zinc-blende SiC, In_{C}, charge state +2, 3 unpaired electrons / DFT-PBEsol (remark: its small supercell probably lowers the symmetry; from a small supercell, whose images affect the defect strongly) / isotropic on-site force constant of In: 15.5 eV/Å²
Cl-terminated Si(100)-(2×1) (one Cl per dimer atom), etch step (*Si)2(*SiCl)Si• + CF4(g) → (*Si)2(*SiCl)SiF + CF3(g) (the dangling bond taking F from CF4), in-plane cell area of 1.18 nm² / HSE06-D3(BJ)//r2SCAN+rVV10 (remark: its k-points omit Γ, so the gap may be too wide) / calculated electronic gap of the starting thin slab model, counting surface states: 1.48 eV / pre-reaction highest occupied energy level of the slab with respect to vacuum: -6.32 eV / LUMO level of the slab before the etch step (E_vac = 0): -4.84 eV / calculated thin-slab energy gap at the reaction saddle point, taking surface states into account: 0.70 eV / calculated band gap Eg of the thin slab after reaction (surface states included, any gas-phase product removed): 1.95 eV / highest occupied energy level of the slab relative to vacuum after the reaction step and removal of any gaseous product: -6.61 eV
rutile (TiO₂), V_{O}, net charge 0, spin quantum number 1, approx. C1 local symmetry / DD-PBE0 on HSE06 geometries / spin population summed over all O atoms: 0.07 electrons / spin population summed over all Ti atoms: 1.93 electrons
orthorhombic Sn₄Pt in Ccce, relaxed using the r2SCAN functional, c the shortest axis and b the longest / r2SCAN + SOC + Boltzmann transport with a constant mean free path (remark: the same calculation in r2SCAN missed its lab check) / Hall carrier density at 295 K from the absolute value of the average Hall coefficient: 1.77 ×10²² cm⁻³ / Hall-effect mobility at 295 K per nm of carrier mean free path: 1.24 cm² V⁻¹ s⁻¹
Ce_Al at the 180° (101̄0) domain wall in wurtzite AlN, zigzag inversion domain boundary (IDB*), charge state q = +1, one defect per 93 Å² of wall, planar wall motion / HSE06 on r2SCAN+rVV10 geometries (remark: not checked against measurements) / ΔE‡ for motion of the undefected domain wall, same area of wall: 3.071 eV
amorphous InGaZnO4 (cooled at 3 K/ps), O atom (bonded to 2 Ga and 1 Zn; 3.14 Å from the defect) at interstitial H (charge -1; as H on metal; nearest metals In at 1.9 Å, In at 2.0 Å, Ga at 2.7 Å, Ga at 2.8 Å and Zn at 3.0 Å) / LAK on r2SCAN geometries (remark: such values missed their lab check; a learned potential made the glass; usually not the lowest form at this charge) / ¹⁷O quadrupolar coupling constant C_Q: 5.08 MHz
reaction CuCl* → Cu* + Cl* on Al-terminated θ-CuAl2(001) precovered with 4.1 CH3 per nm², A = 1.46 nm² / optB88-vdW//rev-vdW-DF2 (remark: the same calculation in rev-vdW-DF2 missed its lab check on clean surfaces' barriers; the surface itself rearranges; an adsorbed atom has sunk below the surface; no saddle, as the path falls straight to the products; the top lies below the separated reactants or products) / height of the proposed path's energy maximum above the individually adsorbed products: 0.57 eV
an O vacancy with added N near the interface of HfO2 on Si(001), 0.3 Å into the amorphous HfO2 from interface 1, the upper (001) face of Si against HfO2 / HISS (remark: one site in one model; includes a wider rearrangement of the stack; not checked against measurements) / detachment energy of nitrogen as a free atom, with the charge state staying at +1: 7.84 eV